Relaxed structures from a DFT study of the reaction O-H* + O-Hf(C5H5)(NMe2)2* → (O)2Hf(C5H5)(NMe2)* + HNMe2 (later ligand exchange; following O-H* + HfCp(NMe2)3 → O-Hf(C5H5)(NMe2)2* + HNMe2; the grafted Hf is bonded to one O of the surface) on amorphous Ta2O5 with 4.7 OH per nm²

They can include metastable forms, forms that only their symmetry keeps from distorting, and reference structures, such as a clean host or a free molecule. Many lattices were held, and may come from another functional. Learned potentials proposed many of the starting structures, and made any amorphous part.

A slab (7 C, 21 H, 1 Hf, 1 N, 66 O and 24 Ta atoms), relaxed in r2SCAN+rVV10 with the first 49 atoms held:
120
Lattice="11.1278 0 0 -0.443 11.4116 0 0 0 30" pbc="T T F"
H 3.724 9.519 6
H 2.882 7.387 6.176
O 2.842 9.295 6.318
O 2.924 6.495 6.567
H 0.595 9.244 6.573
H 1.854 0.684 7.546
O 0.745 9.534 7.479
H 6.773 5.905 7.679
O 9.882 7.999 7.74
O 7.698 6.181 7.752
O 4.599 10.292 7.785
O 2.536 0.328 8.125
O 4.84 5.154 8.054
Ta 2.679 9.712 8.248
Ta 3.183 6.081 8.387
O 7.596 0.341 8.471
O 9.711 10.951 8.577
H 5.228 4.592 8.747
O 1.61 5.16 8.701
O 10.525 2.332 8.774
O 10.202 5.142 8.752
Ta 9.133 6.652 8.841
O 3.209 7.957 8.753
Ta 5.841 0.005 9.033
O 1.934 2.64 8.963
Ta 10.502 9.309 9.037
O 4.866 1.625 9.154
Ta 9.224 1.087 9.33
Ta 0.372 3.85 9.551
O 7.918 2.576 9.663
O 1.227 9.526 9.707
Ta 3.028 1.444 9.814
O 8.508 8.423 9.819
O 3.427 10.754 9.916
O -0.254 7.551 10.128
O 3.652 5.792 10.381
O 8.093 5.994 10.474
O 5.946 4.169 10.618
O 5.814 10.594 10.649
Ta 7.89 4.029 10.814
O 9.86 3.814 10.904
O 9.649 0.663 11.041
O 5.704 8.032 10.97
O 10.435 9.963 11.014
O 1.763 1.004 11.234
O 3.557 2.826 11.165
O 1.224 3.877 11.188
Ta 7.494 7.897 11.373
O 2.809 8.551 11.393
Ta 0.813 8.43 11.544
Ta 4.328 4.616 11.556
Ta 4.381 9.51 11.618
Ta -0.219 11.405 12.219
O 1.229 6.758 12.406
O -0.039 2.028 12.546
O 7.702 9.394 12.481
O 3.754 11.184 12.525
O 8.015 3.511 12.593
Ta 1.96 2.706 12.71
O 10.222 8.103 12.712
O 0.999 9.991 12.722
O 5.363 5.553 12.875
Ta 10.052 3.592 12.966
O 2.927 4.577 12.958
O 9.975 5.434 12.976
O 7.709 6.81 12.992
O 4.823 8.979 13.353
O 3.567 2.247 13.673
O 9.681 11.112 13.692
O 1.594 0.867 13.783
O 0.797 3.914 13.843
Ta 1.741 5.827 14.016
Ta 3.429 0.336 14.09
Ta 9.655 7.014 14.067
O 3.082 7.124 14.222
Ta 8.181 10.161 14.197
O 6.613 11.258 14.189
Ta 6.483 5.972 14.32
O 9.424 3.164 14.744
O 0.148 6.655 14.924
O 8.647 8.463 14.945
O 2.87 10.024 15.001
O 6.261 4.302 15.234
O 8.33 5.668 15.153
Ta 4.004 8.506 15.152
O 5.676 7.252 15.301
O 4.734 0.763 15.522
Ta 7.996 3.748 15.819
O 2.335 5.269 15.826
Ta 6.476 0.301 15.992
O 7.323 2.016 16.101
O 8.035 10.732 16.134
O 5.373 9.696 16.168
H 1.875 4.571 16.302
H 2.977 6.844 16.744
O 3.334 7.756 16.773
H 5.959 9.169 16.753
H 10.742 1.14 17.266
H 7.758 6.894 17.38
O 8.519 4.14 17.602
H 9.108 7.992 17.622
O 6.718 0.111 17.922
H 8.724 5.031 17.905
H -0.01 10.111 18.023
C 8.194 7.607 18.094
Hf 7.957 10.574 18.11
C 10.46 0.635 18.181
H 5.537 7.448 18.435
N 7.259 8.679 18.387
C 10.437 10.749 18.573
H 8.488 7.069 19.013
H 9.058 2.08 19.133
C 6.057 8.195 19.051
C 9.572 1.128 19.165
H 5.361 9.021 19.222
C 9.808 10.438 19.804
H 6.294 7.73 20.02
C 9.433 0.129 20.164
H 9.925 9.521 20.366
H 8.816 0.2 21.051

A slab (7 C, 21 H, 1 Hf, 1 N, 66 O and 24 Ta atoms), relaxed in r2SCAN+rVV10 with the first 49 atoms held:
120
Lattice="11.1278 0 0 -0.443 11.4116 0 0 0 30" pbc="T T F"
H 3.724 9.519 6
H 2.882 7.387 6.176
O 2.842 9.295 6.318
O 2.924 6.495 6.567
H 0.595 9.244 6.573
H 1.854 0.684 7.546
O 0.745 9.534 7.479
H 6.773 5.905 7.679
O 9.882 7.999 7.74
O 7.698 6.181 7.752
O 4.599 10.292 7.785
O 2.536 0.328 8.125
O 4.84 5.154 8.054
Ta 2.679 9.712 8.248
Ta 3.183 6.081 8.387
O 7.596 0.341 8.471
O 9.711 10.951 8.577
H 5.228 4.592 8.747
O 1.61 5.16 8.701
O 10.525 2.332 8.774
O 10.202 5.142 8.752
Ta 9.133 6.652 8.841
O 3.209 7.957 8.753
Ta 5.841 0.005 9.033
O 1.934 2.64 8.963
Ta 10.502 9.309 9.037
O 4.866 1.625 9.154
Ta 9.224 1.087 9.33
Ta 0.372 3.85 9.551
O 7.918 2.576 9.663
O 1.227 9.526 9.707
Ta 3.028 1.444 9.814
O 8.508 8.423 9.819
O 3.427 10.754 9.916
O -0.254 7.551 10.128
O 3.652 5.792 10.381
O 8.093 5.994 10.474
O 5.946 4.169 10.618
O 5.814 10.594 10.649
Ta 7.89 4.029 10.814
O 9.86 3.814 10.904
O 9.649 0.663 11.041
O 5.704 8.032 10.97
O 10.435 9.963 11.014
O 1.763 1.004 11.234
O 3.557 2.826 11.165
O 1.224 3.877 11.188
Ta 7.494 7.897 11.373
O 2.809 8.551 11.393
Ta 0.811 8.424 11.548
Ta 4.325 4.614 11.555
Ta 4.377 9.519 11.612
Ta -0.216 11.401 12.221
O 1.234 6.758 12.416
O 7.708 9.39 12.485
O 3.768 11.191 12.531
O -0.039 2.025 12.555
O 8.012 3.505 12.592
Ta 1.96 2.708 12.709
O 10.223 8.096 12.718
O 0.993 9.986 12.723
O 5.363 5.543 12.875
Ta 10.042 3.581 12.976
O 2.918 4.588 12.95
O 9.982 5.424 12.975
O 7.714 6.802 12.986
O 4.837 8.99 13.352
O 3.573 2.269 13.67
O 9.677 11.114 13.687
O 1.612 0.868 13.782
O 0.796 3.907 13.849
Ta 1.725 5.812 14.029
Ta 3.453 0.359 14.101
Ta 9.654 6.999 14.068
Ta 8.192 10.143 14.208
O 6.59 11.186 14.24
Ta 6.489 5.962 14.314
O 3.041 7.145 14.259
O 9.413 3.179 14.756
O 0.14 6.637 14.938
O 8.651 8.452 14.949
O 2.868 10.033 14.975
Ta 4.008 8.514 15.121
O 6.265 4.301 15.249
O 8.329 5.676 15.158
O 5.679 7.26 15.261
O 4.74 0.796 15.543
O 2.367 5.237 15.809
Ta 7.991 3.755 15.852
Ta 6.478 0.3 16.031
O 7.329 2.016 16.125
O 8.113 10.754 16.145
H 1.998 4.463 16.245
O 5.33 9.722 16.214
H 10.737 1.01 16.631
H 3.095 6.901 16.829
O 3.436 7.814 16.816
H 7.54 7.753 17.123
H 5.429 9.389 17.114
H 10.684 2.524 17.55
C 10.816 1.435 17.637
O 8.493 4.212 17.622
H 10.103 8.32 17.678
O 6.735 0.05 17.922
H 8.647 5.116 17.918
H 0.709 1.253 18.008
C 7.903 8.187 18.046
Hf 8.133 10.742 18.101
C 9.258 8.507 18.331
N 9.814 0.866 18.521
C 7.116 8.629 19.131
H 6.04 8.54 19.222
C 9.308 9.124 19.606
C 9.812 1.485 19.831
H 9.587 2.559 19.759
C 7.98 9.221 20.091
H 10.197 9.481 20.107
H 10.781 1.37 20.343
H 9.043 1.037 20.475
H 7.676 9.646 21.04

A slab (7 C, 21 H, 1 Hf, 1 N, 66 O and 24 Ta atoms), relaxed in r2SCAN+rVV10 with the first 49 atoms held:
120
Lattice="11.1278 0 0 -0.443 11.4116 0 0 0 30" pbc="T T F"
H 3.724 9.519 6
H 2.882 7.387 6.176
O 2.842 9.295 6.318
O 2.924 6.495 6.567
H 0.595 9.244 6.573
H 1.854 0.684 7.546
O 0.745 9.534 7.479
H 6.773 5.905 7.679
O 9.882 7.999 7.74
O 7.698 6.181 7.752
O 4.599 10.292 7.785
O 2.536 0.328 8.125
O 4.84 5.154 8.054
Ta 2.679 9.712 8.248
Ta 3.183 6.081 8.387
O 7.596 0.341 8.471
O 9.711 10.951 8.577
H 5.228 4.592 8.747
O 1.61 5.16 8.701
O 10.525 2.332 8.774
O 10.202 5.142 8.752
Ta 9.133 6.652 8.841
O 3.209 7.957 8.753
Ta 5.841 0.005 9.033
O 1.934 2.64 8.963
Ta 10.502 9.309 9.037
O 4.866 1.625 9.154
Ta 9.224 1.087 9.33
Ta 0.372 3.85 9.551
O 7.918 2.576 9.663
O 1.227 9.526 9.707
Ta 3.028 1.444 9.814
O 8.508 8.423 9.819
O 3.427 10.754 9.916
O -0.254 7.551 10.128
O 3.652 5.792 10.381
O 8.093 5.994 10.474
O 5.946 4.169 10.618
O 5.814 10.594 10.649
Ta 7.89 4.029 10.814
O 9.86 3.814 10.904
O 9.649 0.663 11.041
O 5.704 8.032 10.97
O 10.435 9.963 11.014
O 1.763 1.004 11.234
O 3.557 2.826 11.165
O 1.224 3.877 11.188
Ta 7.494 7.897 11.373
O 2.809 8.551 11.393
Ta 0.813 8.429 11.544
Ta 4.328 4.616 11.556
Ta 4.381 9.51 11.618
Ta -0.22 11.405 12.219
O 1.231 6.758 12.408
O -0.039 2.029 12.545
O 7.703 9.394 12.481
O 3.752 11.183 12.525
O 8.014 3.511 12.593
Ta 1.959 2.707 12.709
O 10.222 8.103 12.712
O 0.999 9.992 12.722
O 5.363 5.552 12.876
Ta 10.052 3.592 12.967
O 2.926 4.577 12.958
O 9.976 5.434 12.975
O 7.71 6.81 12.992
O 4.823 8.981 13.355
O 3.565 2.246 13.673
O 9.678 11.113 13.691
O 1.59 0.867 13.783
O 0.797 3.913 13.843
Ta 1.742 5.826 14.018
Ta 3.424 0.335 14.089
Ta 9.657 7.014 14.067
O 3.08 7.125 14.228
Ta 8.18 10.16 14.197
O 6.61 11.254 14.189
Ta 6.484 5.973 14.319
O 9.425 3.166 14.746
O 0.148 6.654 14.925
O 8.648 8.463 14.945
O 2.869 10.023 15.002
O 6.26 4.307 15.24
O 8.331 5.669 15.152
Ta 4.006 8.508 15.154
O 5.678 7.256 15.299
O 4.729 0.765 15.522
Ta 7.996 3.749 15.819
O 2.335 5.259 15.823
Ta 6.471 0.303 15.99
O 7.322 2.016 16.088
O 8.031 10.727 16.136
O 5.368 9.7 16.176
H 1.888 4.547 16.29
H 2.985 6.846 16.75
O 3.341 7.757 16.778
H 5.948 9.182 16.777
H 10.73 1.142 17.26
H 7.577 6.864 17.407
O 8.52 4.131 17.604
H 8.993 7.898 17.563
O 6.716 0.127 17.919
H 8.691 5.023 17.923
H -0.021 10.107 17.992
C 8.084 7.569 18.083
Hf 7.949 10.578 18.11
C 10.455 0.632 18.176
N 7.217 8.692 18.39
H 5.437 7.552 18.52
C 10.432 10.742 18.554
H 8.387 7.033 19
H 9.064 2.073 19.148
C 6.018 8.28 19.106
C 9.577 1.12 19.171
H 5.372 9.142 19.289
C 9.812 10.423 19.787
H 6.267 7.816 20.072
C 9.444 0.114 20.163
H 9.933 9.503 20.342
H 8.835 0.18 21.056

A slab (7 C, 21 H, 1 Hf, 1 N, 66 O and 24 Ta atoms), relaxed in r2SCAN+rVV10 with the first 49 atoms held:
120
Lattice="11.1278 0 0 -0.443 11.4116 0 0 0 30" pbc="T T F"
H 3.724 9.519 6
H 2.882 7.387 6.176
O 2.842 9.295 6.318
O 2.924 6.495 6.567
H 0.595 9.244 6.573
H 1.854 0.684 7.546
O 0.745 9.534 7.479
H 6.773 5.905 7.679
O 9.882 7.999 7.74
O 7.698 6.181 7.752
O 4.599 10.292 7.785
O 2.536 0.328 8.125
O 4.84 5.154 8.054
Ta 2.679 9.712 8.248
Ta 3.183 6.081 8.387
O 7.596 0.341 8.471
O 9.711 10.951 8.577
H 5.228 4.592 8.747
O 1.61 5.16 8.701
O 10.525 2.332 8.774
O 10.202 5.142 8.752
Ta 9.133 6.652 8.841
O 3.209 7.957 8.753
Ta 5.841 0.005 9.033
O 1.934 2.64 8.963
Ta 10.502 9.309 9.037
O 4.866 1.625 9.154
Ta 9.224 1.087 9.33
Ta 0.372 3.85 9.551
O 7.918 2.576 9.663
O 1.227 9.526 9.707
Ta 3.028 1.444 9.814
O 8.508 8.423 9.819
O 3.427 10.754 9.916
O -0.254 7.551 10.128
O 3.652 5.792 10.381
O 8.093 5.994 10.474
O 5.946 4.169 10.618
O 5.814 10.594 10.649
Ta 7.89 4.029 10.814
O 9.86 3.814 10.904
O 9.649 0.663 11.041
O 5.704 8.032 10.97
O 10.435 9.963 11.014
O 1.763 1.004 11.234
O 3.557 2.826 11.165
O 1.224 3.877 11.188
Ta 7.494 7.897 11.373
O 2.809 8.551 11.393
Ta 4.332 4.612 11.544
Ta 0.803 8.437 11.575
Ta 4.388 9.494 11.603
Ta 0.204 0.022 12.22
O 7.716 9.499 12.307
O 1.264 6.775 12.404
O -0.049 2.058 12.522
O 3.736 11.142 12.497
O 8.018 3.566 12.603
Ta 1.95 2.695 12.706
O 1.036 10.045 12.704
O 5.353 5.594 12.855
O 10.278 8.182 12.93
Ta 10.085 3.667 12.97
O 2.967 4.525 12.966
O 7.717 6.793 12.969
O 9.95 5.496 13.106
O 4.883 8.965 13.348
O 3.543 2.158 13.651
O 9.647 11.17 13.687
O 1.519 0.877 13.792
O 0.819 3.936 13.831
O 7.02 0.073 14.05
Ta 3.34 0.254 14.034
Ta 1.839 5.837 14.007
Ta 8.022 10.335 14.007
O 3.259 7.052 14.202
Ta 6.514 5.932 14.28
Ta 9.663 7.069 14.265
O 9.442 3.161 14.727
O 8.135 8.515 14.661
O 0.276 6.605 14.849
O 2.799 9.931 14.983
O 6.255 4.208 15.082
Ta 4.049 8.542 15.147
O 8.282 5.657 15.19
O 4.685 0.645 15.412
O 5.892 7.227 15.461
H 10.212 9.761 15.712
Ta 7.945 3.621 15.755
O 2.405 5.258 15.835
Ta 6.399 0.187 15.998
O 5.448 9.637 16.028
O 7.36 1.895 16.082
O 7.756 10.506 16.088
H 1.837 4.656 16.325
H 0.424 8.745 16.259
N 9.646 7.808 16.419
C 10.506 9.015 16.453
Hf 7.347 8.5 16.575
H 3.021 6.814 16.678
O 3.385 7.725 16.744
H 0.197 6.702 17.068
H 9.771 5.881 17.292
C 10.274 6.845 17.338
H 10.462 9.501 17.439
O 8.335 4.055 17.571
O 6.088 0.397 17.889
H 5.417 6.506 18.124
H 8.198 3.391 18.256
H 5.337 0.064 18.384
H 10.249 7.2 18.375
C 6.118 7.272 18.424
H 8.049 6.18 18.526
H 4.819 9.054 18.489
C 7.507 7.109 18.622
C 5.803 8.632 18.621
C 8.048 8.38 18.947
C 6.995 9.32 18.944
H 7.089 10.381 19.121
H 9.083 8.604 19.162

A slab (7 C, 21 H, 1 Hf, 1 N, 66 O and 24 Ta atoms), relaxed in r2SCAN+rVV10 with the first 49 atoms held:
120
Lattice="11.1278 0 0 -0.443 11.4116 0 0 0 30" pbc="T T F"
H 3.724 9.519 6
H 2.882 7.387 6.176
O 2.842 9.295 6.318
O 2.924 6.495 6.567
H 0.595 9.244 6.573
H 1.854 0.684 7.546
O 0.745 9.534 7.479
H 6.773 5.905 7.679
O 9.882 7.999 7.74
O 7.698 6.181 7.752
O 4.599 10.292 7.785
O 2.536 0.328 8.125
O 4.84 5.154 8.054
Ta 2.679 9.712 8.248
Ta 3.183 6.081 8.387
O 7.596 0.341 8.471
O 9.711 10.951 8.577
H 5.228 4.592 8.747
O 1.61 5.16 8.701
O 10.525 2.332 8.774
O 10.202 5.142 8.752
Ta 9.133 6.652 8.841
O 3.209 7.957 8.753
Ta 5.841 0.005 9.033
O 1.934 2.64 8.963
Ta 10.502 9.309 9.037
O 4.866 1.625 9.154
Ta 9.224 1.087 9.33
Ta 0.372 3.85 9.551
O 7.918 2.576 9.663
O 1.227 9.526 9.707
Ta 3.028 1.444 9.814
O 8.508 8.423 9.819
O 3.427 10.754 9.916
O -0.254 7.551 10.128
O 3.652 5.792 10.381
O 8.093 5.994 10.474
O 5.946 4.169 10.618
O 5.814 10.594 10.649
Ta 7.89 4.029 10.814
O 9.86 3.814 10.904
O 9.649 0.663 11.041
O 5.704 8.032 10.97
O 10.435 9.963 11.014
O 1.763 1.004 11.234
O 3.557 2.826 11.165
O 1.224 3.877 11.188
Ta 7.494 7.897 11.373
O 2.809 8.551 11.393
Ta 0.814 8.428 11.545
Ta 4.328 4.614 11.555
Ta 4.379 9.513 11.617
Ta -0.222 11.404 12.221
O 1.233 6.758 12.406
O -0.041 2.027 12.543
O 7.703 9.39 12.488
O 3.75 11.187 12.522
O 8.014 3.514 12.594
Ta 1.957 2.707 12.709
O 10.227 8.105 12.716
O 1 9.994 12.721
O 5.367 5.541 12.88
Ta 10.053 3.592 12.967
O 2.927 4.578 12.956
O 9.98 5.434 12.967
O 7.714 6.808 12.989
O 4.821 8.99 13.355
O 3.562 2.247 13.672
O 9.678 11.106 13.695
O 1.587 0.868 13.784
O 0.797 3.913 13.841
Ta 1.749 5.828 14.018
Ta 3.42 0.335 14.087
Ta 9.664 7.006 14.065
O 3.076 7.134 14.233
Ta 8.183 10.148 14.204
O 6.615 11.244 14.2
Ta 6.49 5.971 14.319
O 9.427 3.167 14.744
O 0.154 6.646 14.926
O 8.657 8.452 14.951
O 2.863 10.026 14.999
O 8.338 5.666 15.152
Ta 4.011 8.517 15.155
O 6.264 4.315 15.261
O 5.683 7.267 15.277
O 4.723 0.774 15.518
Ta 8.001 3.747 15.824
O 2.353 5.25 15.816
Ta 6.46 0.303 15.991
O 7.326 2.011 16.076
O 5.346 9.712 16.191
O 8.023 10.692 16.155
H 1.923 4.52 16.272
H 3.007 6.843 16.749
O 3.365 7.753 16.784
H 5.884 9.202 16.86
H 8.405 7.526 17.313
H 10.976 0.652 17.417
O 8.545 4.114 17.606
H 6.884 6.684 17.626
O 6.706 0.141 17.922
H 8.675 5.002 17.953
C 7.607 7.395 18.052
Hf 7.878 10.491 18.11
C 10.556 0.221 18.316
N 6.962 8.664 18.341
H -0.198 9.558 18.281
H 5.073 7.846 18.836
C 10.313 10.304 18.768
H 8.031 6.944 18.967
H 9.306 1.88 19.127
C 9.677 0.867 19.218
C 5.842 8.502 19.267
H 5.372 9.47 19.464
C 9.554 10.123 19.95
H 6.169 8.07 20.224
C 8.882 11.343 20.225
H 9.497 9.218 20.539
H 8.66 0.118 21.059
